Simulation summary

vdW-DF-cx predicts that F (fluorine) [I4/m] (at 2 GPa) has a calculated min. direct gap of 2.448 eV.